Calculated properties

## NbV2Mn6 (I4/mmm), (110) surface
DFT-r2SCAN results
work function: 4.4 eV

## Ir₄HfBi₃O₁₄ (R-3m, #166), (02-21) surface
DFT-r2SCAN results
surface energy: 1.2 J/m²

## GaCo₃Mn₂ (R-3m, #166)
DFT-r2SCAN results
bulk modulus: 145 GPa

## In₂CuNaTe₄ (I-4, #82)
r2SCAN+rVV10 results
mass that the first step takes up as O2: 2.3 %

## Co3In3P4 (Pmn21)
r2SCAN+rVV10 results
formation energy: -0.3 eV per atom

## TiZrBa₂O₆ (Fm-3m, #225)
DFT-r2SCAN results
formation energy: -3.5 eV per atom

## CuSiO₃ (Pnma, #62)
DFT-HSE06 results
mean altermagnetic splitting in HSE06: 0.026 eV

## CoCs₂O₃ (Cmce, #64)
DFT-r2SCAN results
magnetic moment: 0.0 μB per atom

## Sn₂BaSb₂ (R-3m, #166)
r2SCAN+rVV10 results
bulk modulus: 39 GPa

## Sn₂Nb (P6₂22, #180), without spin polarization
DFT-r2SCAN results
formation energy: -0.1 eV per atom

## antiperovskite CuMn₃N (Pm-3m, #221), (111) surface
DFT-r2SCAN results
surface energy: 1.9 J/m²

## VLi₅P₃ (Imm2, #44)
DFT-r2SCAN results
largest atomic moment: 1.03 μB
magnetisation: 0.08 T
lead of parallel spins over the best other order: 2 meV per magnetic atom

## wurtzite-derived Mg₂PN₃
AFQMC on cohesion (against r2SCAN) results
correction by AFQMC to the cohesive energy: 0.00 eV per atom

## VAg₃O₄ (R3m, #160)
DD-r2SCANH with spin-orbit coupling results
excess of the least direct gap over the band gap by DD-r2SCANH: 0.78 eV

## GaPd₆Hf (P4/mmm, #123)
DFT-r2SCAN results
density: 12.06 g/cm³
energy above competing phases: 17 meV/atom
cohesive energy: 4.91 eV/atom
states at Fermi level: 0.29 per eV per atom

## Mo4O5 (I41/amd)
DFT-r2SCAN results
shear modulus: 88 GPa
Young's modulus: 223 GPa

## BaNi2HfO6 (Pmma)
r2SCAN+U results
formation energy: -2.3 eV per atom

## BeCo₂Fe₃ (P4/mmm, #123), (103) surface
DFT-r2SCAN results
work function: 4.9 eV

## Tc₂W₂H₃ (Pbam, #55)
DFT-r2SCAN results
shear modulus: 186 GPa
Young's modulus: 465 GPa

## TaCs₉As₈I₆ (P4, #75)
DFT-r2SCAN results
electronic permittivity by r2SCAN: 3.61

## HfGeS3 (Pnma)
vdW-DF-cx results
formation energy: -1.1 eV per atom

## HfZr2O6 (P21/c)
DFT-r2SCAN results
theoretical least direct gap: 4.27 eV

## Sr3La2Sb4 (Pc)
DFT-r2SCAN results
magnetic moment: 0.0 μB per atom

## SiNF (Pca2₁, #29), (010) surface
DFT-r2SCAN results
ionization energy: 8.7 eV

## Ga₂BeTe₂ (I4₁/amd, #141)
r2SCAN+rVV10 results
magnetic moment: 0.0 μB per atom

## Al₄RhFe₃ (P4/mmm, #123), (110) surface
DFT-r2SCAN results
work function: 4.7 eV

## BiSbCl8 (Pnma), (101) surface
r2SCAN+rVV10 results
ionization energy: 8.2 eV

## CoMnSe3 (P6322)
r2SCAN+rVV10 results
remark: the magnetic order is undecided
magnetic moment: 0.8 μB per atom

## Cs2FeO4 (Pnma)
r2SCAN+U results
remark: the magnetic order is undecided
largest atomic moment: 1.43 μB
magnetisation: 0.16 T
lead of parallel spins over the best other order: 0.0 meV per magnetic atom

## MnNiLa₂O₆ (P-1, #2)
PBE0 results
volume: 12 Å³ per atom

## RuCu₃O₄ (P-1, #2)
DFT-r2SCAN results
largest atomic moment: 0.57 μB
magnetisation: 0.00 T
size of the spin polarisation at Fermi level: 95 %

## La4Ni3O10 (Cmce)
DFT-r2SCAN results
remark: the magnetic order is undecided
largest atomic moment: 1.30 μB
magnetisation: 0.23 T
size of the spin polarisation at Fermi level: 100 %
lead of parallel spins over the best other order: 0.0 meV per magnetic atom